Task: estimate the DFT-r2SCAN result for Si on As's site next to interstitial H in zinc-blende GaAs in F-43m (charge 0, nearly C3v symmetry, local vibrational mode: the 5th highest of 6, a bend or wag of H across its bonds to Si and Ga).
Answer: angle of the motion from a ⟨110⟩ direction (for the defect's H) 2 degrees